Calculated properties

an Y₃Cu₂(110) slab (space group Cmmm) (12.7 Å thick layer) was studied in PBEsol, where its electronic density of states near the Fermi level (within about 0.2 eV) equals 1.091 states/eV per atom.

Within r2SCAN+rVV10, a tin-on-aluminum substitution (Sn_Al) (6-fold site) in CaAl₂SiO₆ (space group Cc) (1 out of 8) (remark: doubtful: it includes the strain energy of another functional's geometry) is found to have a substitution energy E_sub of 6.04 eV.

BaGa₃Al (space group I4mm) was studied in r2SCAN+SOC, where its calculated band gap Eg equals 0.00 eV.

Within HSE06, a BaSr₂RhO₅(100) slab (space group Immm) (3.8 Å thick layer) is found to have a conduction band minimum below the vacuum level of 2.00 eV.